Crystal & Space group & System & Method & Average DOS within approximately ±0.4 eV of the Fermi level [states/eV per atom] & Spin polarization near E_F [%] & Maximum spin magnetic moment on a single atom [μ_B] \\
\hline
TiV3O8 & Cm & -3.6% equibiaxial strain in (001) & DFT-LDA & 0.429 & 72.90 & 1.100 \\